Compound & Case & Method & Remark & Segregation energy from a substitutional site in bulk Al3Sc (negative if bound) [eV] \\
\hline
substitutional Si on the Al sublattice at the Σ3 (112)/[1-10] STGB in L1_2 Al3Sc & substituting for Al 0.3 Å from the boundary plane, one solute atom per 1.64 nm² & r²SCAN & not checked against measurements & -0.52 \\